Compound & Space group & Case & Theory & Remark & Substitution energy [eV] \\
\hline
rhombohedral BiAlO$_3$ & - & Ge substitutional on Bi, on 1 of 8 sublattice sites & PBEsol & - & 1.28 \\
MgAl$_4$ & P$\bar{1}$ & Pb substitutional on Mg, on 1 of 7 sublattice sites & PBEsol & - & 0.84 \\
ordered Ge$_{0.5}$Si$_{0.5}$O$_2$ & P$\bar{4}$2$_1$m & B substitutional on Ge, on 1 of 4 sublattice sites & vdW-DF-cx & doubtful: it includes the strain energy of another functional's geometry & 1.81 \\
ordered Sb$_2$Se$_{0.5}$Te$_{2.5}$ & C2/m & Pb substitutional on Sb (next to 3 Se and 3 Te), on 1 of 12 sublattice sites & r²SCAN & doubtful: it includes the strain energy of another functional's geometry & -0.47 \\
LiInAsCl & R3m & I substitutional on Cl, on 1 of 7 sublattice sites & PBEsol & - & 0.70 \\
β-gallium selenide & - & I substitutional on Se, 1-in-16 doping, with +2.4% equibiaxial strain parallel to (0001) & PBE+D3 & doubtful: the cell isn't fully relaxed & 1.05 \\
BN (boron nitride) & F$\bar{4}$3m & O substitutional on N, on 1 of 27 sublattice sites & PBE+D3(BJ) & doubtful: it includes the strain energy of another functional's geometry & 2.23 \\
Cu$_3$SSe$_2$ & Cmcm & P substitutional on Se, on 1 of 12 sublattice sites & PET-MAD-S 1.6 (machine-learned potential) & - & 0.50 \\
A15 trichromium silicide & - & Ga substitutional on Si, on 1 of 8 sublattice sites & PET-OMat-S (machine-learned potential) & - & 1.33 \\
Hf$_2$Si$_2$SeS & P4mm & Te substitutional on S, on 1 of 4 sublattice sites & PBE & - & 1.51 \\
Ru & Fm-3m & Zn substituting for Ru, 1 in 27 & PBEsol & doubtful: it includes the strain energy of another functional's geometry & 0.06 \\
MgZnSn$_2$O$_6$ & R3 & Cu substitutional on Zn, on 1 of 4 sublattice sites & SevenNet-l3i5 (machine-learned potential) & - & 2.27 \\
YSc$_2$Ga$_2$N$_5$ & R$\bar{3}$m & Cd substitutional on Ga, on 1 of 6 sublattice sites & PBEsol & - & 2.53 \\
ordered In$_{0.5}$Ga$_{0.5}$As & P3m1 & Ge substitutional on Ga, 1-in-9 doping, with -1.5% equibiaxial strain parallel to (0001) & WC & doubtful: it includes the strain energy of another functional's geometry & 1.04 \\
BaSrNBr & R3m & C substitutional on N, on 1 of 7 sublattice sites & PBEsol & - & 3.84 \\
MnNiP & P$\bar{6}$2m & S substitutional on P (next to 6 Mn and 3 Ni), on 1 of 9 sublattice sites & PBEsol & - & 1.03 \\
ordered Ta$_{0.8}$Nb$_{0.2}$C & C2/m & W substitutional on Ta (site 2 of 2), on 1 of 12 sublattice sites & r²SCAN & - & 1.88 \\
BeTe (beryllium telluride) & F$\bar{4}$3m & Se substitutional on Te, on 1 of 16 sublattice sites & PBE & doubtful: it includes the strain energy of another functional's geometry & -0.65 \\
gamma-silicon nitride & - & Ge substitutional on Si (6-fold site), on 1 of 12 sublattice sites & AM05 & doubtful: it includes the strain energy of another functional's geometry & 2.93 \\
ordered W$_{0.5}$Mo$_{0.5}$Se$_2$ & P$\bar{6}$m2 & Ta substitutional on Mo, on 1 of 4 sublattice sites & LDA & - & -0.25 \\
WMoS$_2$Te$_2$ & P$\bar{6}$m2 & Al substitutional on Mo, on 1 of 4 sublattice sites & optB88-vdW & - & 1.43 \\
Fe$_3$CoNi$_2$ & Pmmm & Ga substitutional on Ni, on 1 of 12 sublattice sites & PET-OMat-S (machine-learned potential) & - & -0.46 \\
Ni3Sn-type Ti$_3$In & - & Ag substitutional on In, on 1 of 6 sublattice sites & PET-MAD-S 1.6 (machine-learned potential) & - & 1.52 \\
WTaSe$_2$Te$_2$ & P3m1 & Sb substitutional on Se (next to 3 W), on 1 of 8 sublattice sites & PET-OMat-S (machine-learned potential) & doubtful: it includes the strain energy of another functional's geometry & 1.65 \\
CoNiSi & F-43m & Ge substituting for Si, 1 in 8 & MACE-MPA-0 (machine-learned potential) & - & 0.44 \\
TiO (titanium monoxide) & Pm$\bar{3}$m & N substitutional on O, on 1 of 12 sublattice sites & SevenNet-l3i5 (machine-learned potential) & - & 2.82 \\
Pb$_3$Sn$_2$S$_2$Se$_3$ & Cm & Sb substitutional on Pb (site 1 of 3), on 1 of 9 sublattice sites & PET-MAD-S 1.6 (machine-learned potential) & - & 1.24 \\
CaCrF$_4$ & I4/mcm & H substitutional on F, on 1 of 16 sublattice sites & r²SCAN & - & 4.91 \\
lanthanum dititanate pyrochlore & - & Sr substitutional on La, on 1 of 8 sublattice sites & SevenNet-0 (machine-learned potential) & - & 2.27 \\
InScN2 & P4/mmm & Pb substituting for Sc, 1 in 8 & PET-OMAD-S (machine-learned potential) & - & 6.24 \\
Ga$_4$AlP$_2$As$_3$ & Cm & Se substitutional on As (site 2 of 3), on 1 of 9 sublattice sites & LDA & - & 0.45 \\
P (phosphorus) & - & O on a lattice site in a sheet, +0.8% in-plane biaxial strain, 1 in 32 substituted & PBE & - & -0.40 \\